Computed values

We ran r2SCAN molecular dynamics on the Sb primary knock-on atom (PKA) in antimony(III) telluride (tetradymite-type (R-3m), 6-fold Te coordination of the PKA, 140 atoms, 0 K, r2SCAN+rVV10 lattice constants, PKA direction [-0.84 1 -0.16 -0.28] in four-index hexagonal notation, 14° from the nearest PKA→neighbour bond vector, passing 0.8 Å from the Te atom 3.1 Å along its path) (remark: not checked against measurements; an atom ends near the limit at which its site counts as vacant) and found that its TDE for Frenkel pair production (PKA or any other atom) is 10.4 eV.